Calculated properties

Bi2Mg4O9 [P3c1] was studied in HSE06, where its calculated E_gap equals 2.46 eV.
Within HSE06, tetragonal scheelite bismuth vanadate [I4₁/a, #88] is found to have a calculated E_gap of 3.29 eV.
Within HSEsol, Ca₅Pb₂HgBr₁₆ [Cm, #8] is found to have a calculated E_gap of 3.06 eV.
Within HSE06, Li4P2O7 [P-1] is found to have a calculated E_gap of 7.66 eV.
MoSBr [F-43m, #216] was studied in HSE06, where its calculated E_gap equals 1.84 eV.
Within HSE06, RbCuTe₂ [P4/nmm, #129] is found to have a calculated E_gap of 0.00 eV.
Within r2SCAN, SrBi2Te4 [R-3m] is found to have a calculated E_gap of 1.06 eV.
Within r2SCAN, K₂Mn₂C₁₂O₁₂·2H₂O [P2₁/c, #14] is found to have a calculated E_gap of 2.06 eV.
LaHf2F11 [Ibam] was studied in HSE06, where its calculated E_gap equals 9.01 eV.
Ca₂Sb₂S₅ [P2₁/c, #14] was studied in G0W0 with spin-orbit coupling, where its calculated E_gap equals 2.49 eV.
SbAsTe₃ [C2/m, #12] was studied in HSE06 with spin-orbit coupling, where its calculated E_gap equals 0.66 eV.
Within HSE06, Y₁₅FeGe₁₆O₅₆ [Cm, #8] is found to have a calculated E_gap of 3.67 eV.
Within r2SCAN+rVV10, anti-Ruddlesden-Popper Sr₄P₂O [I4/mmm, #139] is found to have a calculated E_gap of 1.52 eV.
Within r2SCAN, BaPd₃Sn [Imma, #74] is found to have a calculated E_gap of 0.00 eV.
Within DD-RSH-CAM with spin-orbit coupling, 2H-LiTaS₂ is found to have a calculated E_gap of 1.15 eV.
Within r2SCAN, LiLa₈Zn₇C₈ [Cm, #8] is found to have a calculated E_gap of 0.00 eV.